We ran DFT-r2SCAN on CaZnGe [P63/mmc] and found that its mean density of states in a window of roughly ±0.2 eV centred on E_F is 0.193 states/eV per atom.
We ran DSH on Sr4PbTe3Se2 [Cm] and found that its calculated bandgap energy is 2.6 eV.
When ordered Zn1.5Cd0.5GaPN4 [P1] is calculated with PET-MAD-S 1.6 (machine-learned potential), the bulk modulus B_0 is 181 GPa.
When HfRuI2Br4 [C2/m] is calculated with TM (remark: doubtful), the m_e* is 0.88 m₀.
We ran DFT-PBEsol on Ba2TlO3Br [P4/nmm] and found that its cell volume per atom is 21 Å3/atom.
When cubic MnZrF6 (-1% biaxial strain in the (001) plane) is calculated with PET-OMat-S (machine-learned potential), the lowest ω_opt(Γ) (< 0 if imaginary) is -48.57 cm⁻¹.
We ran DFT-PBEsol on Au2ZnSiSe2Te2 [C2] (remark: doubtful) and found that its cell volume per atom is 25 Å3/atom.
When MgPb3S4 [C2/m] is calculated with DFT-r2SCAN, the lowest ω_opt(Γ) (< 0 if imaginary) is 47.54 cm⁻¹, the relative permittivity ε_r (electronic contribution, averaged over directions) is 10.22 and the orientationally averaged refractive index in the long-wavelength limit is 3.197.
When MgCu2GeSe4 [I-42m] (+1.5% uniaxial strain along [001]) is calculated with DFT-r2SCAN (remark: without LO-TO splitting), the top zone-centre optical mode is 293 cm⁻¹.
When Ti3Pd [Pm-3n] is calculated with PET-OMAD-S (machine-learned potential), the bulk modulus B_0 is 133 GPa.
When BaAuIn3 [I4mm] is calculated with DFT-PBEsol, the mean density of states in a window of roughly ±0.2 eV centred on E_F is 0.399 states/eV per atom, the Voigt–Reuss–Hill shear modulus is 22.12 GPa, the polycrystalline Young's modulus (Hill) is 58.30 GPa, the c11 is 84.30 GPa, the c12 is 20.74 GPa and the c13 is 49.71 GPa.
We ran DFT-r2SCAN on ordered InP0.2As0.8 [I-4m2] and found that its cell volume per atom is 28 Å3/atom.
We ran DFT (LDA) on Ba2CaSiO5 [P-42m] and found that its highest Gamma-point phonon wavenumber of the calculated cell is 873.6 cm⁻¹.
We ran BEEF-vdW on YCuSnSe3 [Ama2] and found that its cell volume per atom is 25 Å3/atom.
When ordered SnS0.25Te0.75 [R-3m] (on the lattice of Pb4STe3) is calculated with DFT-r2SCAN, the calculated bandgap energy is 0.2 eV.
When ordered Zr1.5Hf0.5N [Amm2] (on the lattice of Zr3TiN2) is calculated with MS-PBEl, the mean density of states in a window of roughly ±0.2 eV centred on E_F is 0.468 states/eV per atom.
In experiments on Ga2O3 (monoclinic, C2/m), the band gap is 4.9 eV. We ran DFT-HSE06 on Ga2O3 [Ia-3] and found that its calculated bandgap energy is 4.3 eV.
Measurements on Ca3N2 (α, anti-bixbyite, Ia-3) find a band gap of 1.55 eV. We ran DFT-HSE06 on β-Ca3N2 and found that its calculated minimum direct energy gap is 1.819 eV.
When ordered CuSn0.5Si0.5P2 [I-4] is calculated with DFT-r2SCAN, the basal-plane resistivity due to electron-phonon scattering at 300 K is 33.60 μΩ cm, the phonon-limited resistivity along the c axis at 300 K is 29.65 μΩ cm, the dimensionless electron–phonon coupling λ_el-ph is 0.422 and the electron mean free path at 300 K is 6.824 nm.
When ordered Mg0.5Zn0.5TlF3 [Fm-3m] is calculated with DFT-r2SCAN, the cell volume per atom is 14 Å3/atom.
We ran DFT-HSE06 on Pb3O4 [Pbam] (+3% uniaxial strain along [010]) and found that its calculated minimum direct energy gap is 2.579 eV.
When MoP2 [Cmc2_1] (-1% uniaxial strain along [100]) is calculated with PET-OMat-S (machine-learned potential) (remark: without LO-TO splitting), the top zone-centre optical mode is 500 cm⁻¹.
We ran DFT-PBEsol on MgAl2Se4 [I-42m] and found that its m_e* is 0.18 m₀.
We ran HSE06+BSE on h-BN [P63/mmc] (at 4 GPa) (remark: doubtful: the step to a band edge, which was taken from another method's bands, may not hold here) and found that its lowest dipole-allowed exciton energy is 5.326 eV.